In1 Y1 Zr2 [Cmcm] by DFT (r2SCAN) => In 5p orbital occupancy per atom 2.6, occupied In 5p band center relative to the Fermi level -1.40 eV
La2W2Si2C [C2/m] by DFT (r2SCAN) => La 5d orbital occupancy per atom 2.2, La 4f orbital occupancy per atom 0.2, occupied La 4f band center relative to the Fermi level -1.98 eV, W 5d orbital occupancy per atom 4.9, occupied W 5d band center relative to the Fermi level -2.63 eV, Si 3p orbital occupancy per atom 2.9
F11 H2 K1 Ti2 [P-1] by DFT (r2SCAN) => F 2p orbital occupancy per atom 5.5, centre of gravity of the occupied F 2p states with respect to the top of the valence band -1.36 eV
Ca2AgGa3 [Fmmm] by DFT (r2SCAN) => Ag 4d orbital occupancy per atom 9.8, occupied Ag 4d band center relative to the Fermi level -5.03 eV, Ga 4s orbital occupancy per atom 1.3, occupied Ga 4s band center relative to the Fermi level -6.30 eV, Ga 4p orbital occupancy per atom 2.7, occupied Ga 4p band center relative to the Fermi level -2.24 eV
Cm2MoN4 [Fddd] by DFT (r2SCAN) => N 2p orbital occupancy per atom 3.9, centre of gravity of the occupied N 2p states with respect to the top of the valence band -2.46 eV
Pd2AgGa8 [C2/m] by DFT (r2SCAN) => Pd 4d orbital occupancy per atom 9.2, occupied Pd 4d band center relative to the Fermi level -3.99 eV, Ag 4d orbital occupancy per atom 9.7, occupied Ag 4d band center relative to the Fermi level -5.73 eV, Ga 4s orbital occupancy per atom 1.1, occupied Ga 4s band center relative to the Fermi level -6.29 eV
As1 N1 Sr3 [Pm-3m] by r2SCAN+rVV10 => As 4s orbital occupancy per atom 1.8, centre of gravity of the occupied As 4s states with respect to the top of the valence band -9.75 eV, As 4p orbital occupancy per atom 4.9, centre of gravity of the occupied As 4p states with respect to the top of the valence band -1.73 eV, N 2p orbital occupancy per atom 4.9, centre of gravity of the occupied N 2p states with respect to the top of the valence band -1.28 eV
PZT 50/50 [R3m] by DFT (r2SCAN) => Pb 6s orbital occupancy per atom 1.8, centre of gravity of the occupied Pb 6s states with respect to the top of the valence band -5.52 eV, Pb 6p orbital occupancy per atom 0.9, centre of gravity of the occupied Pb 6p states with respect to the top of the valence band -3.08 eV, Zr 4d orbital occupancy per atom 1.8, centre of gravity of the occupied Zr 4d states with respect to the top of the valence band -3.42 eV